First-principles data

## BiNbSn [Fddd]
DFT-r2SCAN results
occupation n_6s per Bi atom: 1.7
centroid of the occupied Bi 6s PDOS (E<sub>F</sub> = 0): -11.45 eV
occupation n_6p per Bi atom: 3.1
centroid of the occupied Bi 6p PDOS (E<sub>F</sub> = 0): -3.38 eV